Ba8Mn13Pd3O40 (P2/m)
functional: r²SCAN+U
formation energy from the elements: -2.10 eV per atom

BaCa(CO3)2 (barium calcium carbonate) (R3m, rhombohedral)
functional: r2SCAN
formation energy from the elements: -2.38 eV per atom

PdFeCu3O8 (C2, monoclinic)
functional: r2SCAN
formation energy from the elements: -0.77 eV per atom

MnNa2F5 (P-1, triclinic)
functional: r²SCAN+U+rVV10
formation energy from the elements: -2.91 eV per atom